Simulation summary

ωB97M-V/C-PCM//B3LYP-D4 predicts that the aqueous cleavage of the Ti-O bond of Ti(OH)3-OSi(OH)3 (a cluster model of a silicate of Ti) by HF2⁻ (3 further explicit waters, etchant at 1 mol/L, a path on which the metal first binds the new group) (remark: this method missed its lab check; includes the metal's uptake of water; the metal may hold too few waters; forms with a further bridge, which can be much lower, were left out) has a Gibbs energy of the third intermediate relative to the separated reactants (with the bond whole and a new group other than water on the metal, 25 °C) of -31.4 kJ/mol, a Gibbs energy of the fourth transition state relative to the separated reactants (Ti-O breaks, 25 °C) of -22.3 kJ/mol and a Gibbs energy of the product complex relative to the separated reactants (25 °C) of -46.9 kJ/mol. PBE0-D3(BJ)/SMD//B3LYP-D4 gives the aqueous cleavage of the Al-O bond of Al(OH)2(H2O)-OSi(OH)3 (a cluster model of a silicate of Al) by HF2⁻ with NH4⁺ (3 extra explicit H2O, [preassociated etchant] = 1 M, via initial coordination of the entering group to the metal) (remark: this method missed its lab check; includes the metal's uptake of water; the metal may hold too few waters; forms with a further bridge, which can be much lower, were left out) a Gibbs energy of the third intermediate relative to the separated reactants (with the bond whole and a new group other than water on the metal, 25 °C) of -45.2 kJ/mol and a Gibbs energy of the product complex relative to the separated reactants (25 °C) of -64.5 kJ/mol. PBE0-D3(BJ)/SMD//B3LYP-D4 gives the aqueous Hf(OH)3-OHf(OH)3 + HF2⁻ reaction (Hf–O cleavage, HfO2 cluster model) (2 additional explicit H₂O, etchant at 1 mol L⁻¹, path starting with binding of the new group at the metal center) (remark: this method missed its lab check; includes the metal's uptake of water; the metal may hold too few waters; forms with a further bridge, which can be much lower, were left out) a Gibbs energy of the third intermediate relative to the separated reactants (with the bond whole and a new group other than water on the metal, 25 °C) of -141.7 kJ/mol, a Gibbs energy of the fourth transition state relative to the separated reactants (Hf-O breaks, 25 °C) of -84.8 kJ/mol and a Gibbs energy of the product complex relative to the separated reactants (25 °C) of -102.5 kJ/mol. ωB97M-V/C-PCM//B3LYP-D4 predicts that the aqueous TaO(OH)2-OTaO(OH)2 + HF2⁻ reaction (Ta–O cleavage, Ta2O5 cluster model) (3 additional explicit H₂O, etchant at 1 mol L⁻¹, path starting with binding of the new group at the metal center) (remark: this method missed its lab check; includes the metal's uptake of water; the metal may hold too few waters; forms with a further bridge, which can be much lower, were left out) has a Gibbs energy of the third intermediate relative to the separated reactants (with the bond whole and a new group other than water on the metal, 25 °C) of -188.4 kJ/mol and a Gibbs energy of the product complex relative to the separated reactants (25 °C) of -149.2 kJ/mol. ωB97M-V/C-PCM//B3LYP-D4 gives aqueous-phase Si–N bond breaking by HF in silicon nitride modeled by the Si(NH2)F2-NHSiH3 cluster (explicit solvation by 3 further H2O, 1 mol dm⁻³ etchant, by an associative mechanism) (remark: this method missed its lab check) a Gibbs energy of the third intermediate relative to the separated reactants (adduct, 25 °C) of -79.2 kJ/mol, a Gibbs energy of the fourth transition state relative to the separated reactants (Si-N breaks, 25 °C) of -47.3 kJ/mol and a Gibbs energy of the product complex relative to the separated reactants (25 °C) of -72.7 kJ/mol. ωB97M-V/SMD//B3LYP-D4 predicts that yttrium–oxygen bond rupture by H2O2 in water, with the oxygen–oxygen bond preserved, for the Y(OH)2(H2O)–OSi(OH)3 cluster representing yttrium silicate (3 additional explicit H₂O, etchant at 1 mol L⁻¹, path starting with binding of the new group at the metal center) (remark: this method missed its lab check; includes the metal's uptake of water; the metal may hold too few waters; forms with a further bridge, which can be much lower, were left out) has a Gibbs energy of the third intermediate relative to the separated reactants (with the bond whole and a new group other than water on the metal, 25 °C) of -36.5 kJ/mol, a Gibbs energy of the fourth transition state relative to the separated reactants (Y-O breaks, 25 °C) of -10.7 kJ/mol and a Gibbs energy of the product complex relative to the separated reactants (25 °C) of -32.7 kJ/mol. DLPNO-CCSD(T)/CBS//B3LYP-D4 plus ωB97M-V/SMD solvation predicts that the reaction SiHF2-SiH3 + F⁻ (Si-Si cleavage, aqueous, Si cluster model) (explicit solvation by 3 further H2O, 1 mol dm⁻³ etchant, by an associative mechanism) (remark: this method missed its lab check) has a Gibbs energy of the third intermediate relative to the separated reactants (with the bond broken and a new group on the center, 25 °C) of 38.1 kJ/mol and a Gibbs energy of the product complex relative to the separated reactants (25 °C) of -128.8 kJ/mol. r2SCAN-D4/SMD//B3LYP-D4 predicts that the Si(NH2)2(OH)-OSiH3 + HF2⁻ reaction in water (Si–O cleavage, silicon oxynitride cluster model) (explicit solvation by 3 further H2O, 1 mol dm⁻³ etchant, by an associative mechanism) (remark: this method missed its lab check) has a Gibbs energy of the third intermediate relative to the separated reactants (adduct, 25 °C) of -46.3 kJ/mol, a Gibbs energy of the fourth transition state relative to the separated reactants (Si-O breaks, 25 °C) of 20.5 kJ/mol and a Gibbs energy of the product complex relative to the separated reactants (25 °C) of -42.6 kJ/mol.